crystal & symmetry & case & functional & remark & shift per unit pressure of the (+1/0) defect level measured from the valence band edge, ET − EV [meV/GPa] & pressure coefficient of EC − ε(+1/0) [meV/GPa] \\
\hline
rhombohedral LaAlO3 & - & aluminum-site titanium, in its lowest form at each charge & HSE06 & rough, as the host's stress is far from linear; not checked against measurements & 22 & -31 \\
alpha-quartz SiO2 & P3221 & Al on Si's site next to interstitial K, in its lowest form at each charge & HSE06 & depends on the cell's size; not checked against measurements & 17 & 89 \\